Computed values

## methylated amorphous SiO2 (a model of SiOCH), with 2.8 Si-CH3 and 1.4 OH per nm², H2O adsorbed on a full inhibitor layer of bis(dimethylamino)dimethylsilane (bound by SiMe2(NMe2)2 + H* → SiC4H12N* + C2H7N; 0.7 per nm²), 1.45 nm² cell
optB88-vdW//r²SCAN+rVV10 results
remark: r2SCAN+rVV10 missed its lab check on layers' densities and losses; one patch of a glass that a learned potential made; the slab may have a lower form
molecular E_ads, negative for exothermic adsorption: -0.33 eV

## dissociation of CHF2CN into CHFCN and F in the gas phase, parent molecule: difluoroacetonitrile
r²SCAN-D4//ωB97X-D3(BJ) results
remark: not checked against measurements
dissociation energy at 0 K: 4.30 eV

## reaction RhCp(CO)2* + H* → Rh(CO)2* + CpH* on Rh(111) precovered with 5.1 H per nm², simulation cell of 1.57 nm² in the surface plane
harmonic transition-state theory on RPBE//rev-vdW-DF2 results
remark: only an estimate, as no saddle converged; may be too fast, as any rise to the separated fragments isn't counted
log10 of the site-normalized forward rate constant in s⁻¹ at unit coverages, 200 °C: -12.5
log10 of the site-normalized forward rate constant in s⁻¹ at unit coverages, 300 °C: -8.1
log10 of the site-normalized forward rate constant in s⁻¹ at unit coverages, 400 °C: -4.9

## aqueous-phase scission of the silicon–oxygen bond in SiF3-OSiF3 (a molecular model for SiO2) by the OH⁻ ion, 3 additional explicit H₂O, etchant at 1 mol L⁻¹, associative reaction path
ωB97M-V/C-PCM//B3LYP-D4 results
remark: this method missed its lab check; no saddle was found, so a constrained structure stands in for it; in ωB97M-V/SMD it lies below a neighboring minimum, so is no barrier from that side
Gibbs free energy change at 25 °C from the separated reactants to transition state 1 (Si-O bond-forming step): 39.8 kJ/mol

## gaseous thiophene, C atom (bonded to H, C and S; one of 2 alike), isolated gas-phase molecule
HSE06 ΔSCF on r²SCAN+rVV10 geometries results
C 1s XPS binding energy on the vacuum scale with single-line experimental calibration: 290.78 eV
C 1s chemical shift referenced to the carbon atom bonded to 4 H in the free CH4 molecule: -0.06 eV

## Ru in place of one Ti atom in the top plane of the Si/Ti-terminated C54-TiSi2(131) surface, lattice constants ordered a < b < c
r²SCAN+rVV10 on rescaled rev-vdW-DF2 geometries results
remark: the same calculation in rev-vdW-DF2 missed its lab check on pure metals
reaction energy ΔE for host + Ru(s) → Ru-substituted host + Ti(s): -0.46 eV
E_segr from a like site at 4.6 Å depth to this site (negative if exothermic): -0.77 eV

## gaseous GeFCl3, name: trichlorofluorogermane
PBE0-D3(BJ)//ωB97X-D3(BJ) results
first vertical ionization energy: 11.85 eV

## molybdenum tetrabromide (MoBr4) in C2/m
rev-vdW-DF2 results
remark: not checked against measurements; open d shells are described poorly without a U
enthalpy of formation at 298 K from solid Mo and Br2 gas at 1 bar (harmonic approximation): -0.762 eV/atom

## the reaction CH3CNHCH3* → CH3CNHCH2* + H* on Ni/Si-terminated NiSi(111)
RPBE//rev-vdW-DF2 results
remark: not checked against measurements
energy of reaction with all species adsorbed separately: -0.05 eV

## rhodium aluminide (RhAl) in Pm-3m, freestanding (110) thin film (t = 0.63 nm), slab of 3 atomic layers, ordered H adlayer (8 atoms/nm²) on the top surface, 300 K, transport along [1-10]
DFT-r2SCAN results
remark: not checked against measurements
ballistic conductance per unit width G/W: 5.03 G₀/nm
ballistic Landauer conductance per cross-sectional area G/A: 0.617 ×10¹⁵ S/m²
ballistic conductance per unit area relative to bulk: 1.50
ratio of electrical conductivity to that of the bulk for a common constant relaxation time: 1.15
ballistic conductance relative to the clean film along the same crystal direction: 0.951

## pseudomorphic Pt on bare cubic TaN(100), 3 monolayers
r²SCAN+rVV10 results
remark: includes a change of the substrate itself; a soft, vacancy-free slab, unlike the real crystal; the slab's layers can slide, which moves energies by 0.2 eV
work function (WF): 5.46 eV
nearest-neighbour distance between first-layer atoms and substrate Ta atoms: 2.37 angstrom
first-layer Bader charge per atom: -0.34 e
absolute Hirshfeld spin moment per atom of the top layer: 0.00 μB
d-band center of the topmost atomic layer (E_F = 0): -2.01 eV

## adsorbate-free amorphous InGaZnO4, etch step *Ga + *OH + HBr(g) → *Ga-Br + H2O(g) (HBr turning OH into H2O, with its Br going to Ga; once the site has reacted with 1 HBr), lateral cell area of 1.16 nm²
ωB97M-V//r²SCAN+rVV10 results
remark: not checked against measurements; one patch of a glass that a learned potential made; other bonds change too
ΔE (separated reactants → separated products, best site): -0.94 eV

## surface reaction Al(CH3CH(CH2)CH3)2F(ads) → Al(CH3CH(CH2)CH3)F(ads) + CH3CH(CH2)CH3(ads) on Al3Ta(110) with Al termination
optB88-vdW//rev-vdW-DF2 results
remark: this method puts whole depositions too far uphill
energy of reaction with all species adsorbed separately: 0.24 eV

## LuAgSn in P6_3mc, r2SCAN-optimized geometry
HSE06 + Boltzmann transport with a constant mean free path results
remark: not checked against measurements
transverse ordinary magnetoresistance Δρ/ρ_0 (three-axis mean, B × mean free path = 100 T·nm): 1.0 %
transverse ordinary magnetoresistance Δρ/ρ_0 (three-axis mean, B × mean free path = 1000 T·nm): 71 %
orbital contribution to the longitudinal magnetoresistance at Bλ = 100 T nm, averaged over x, y and z: 0.15 %
orbital contribution to the longitudinal magnetoresistance at Bλ = 1000 T nm, averaged over x, y and z: 5.1 %

## Si dangling bond (three O back bonds) near the interface of SiO2 with the polar faces of 4H-SiC, 4.6 Å into the amorphous SiO2 from interface 1, the Si face, (0001), of 4H-SiC against SiO2, total charge 0, reaction: Si-H + NH3 → Si-NH2 + H2
DFT-r2SCAN results
remark: one path at one site in one model; an end point may not be fully relaxed; not checked against measurements
E_TS − E_FS: 2.37 eV

## amorphous HfO2 with 6.7 OH/nm², reaction HfCp(OMe)3 → Hf(C5H5)(OMe)2* + OMe* (HfCp(OMe)3 = (cyclopentadienyl)trimethoxohafnium), lateral cell area: 1.19 nm²
HSE06-D3(BJ)//r²SCAN+rVV10 results
remark: not checked against measurements; one patch of a glass that a learned potential made
reaction energy from the separated reactants to the adsorbed products: -2.46 eV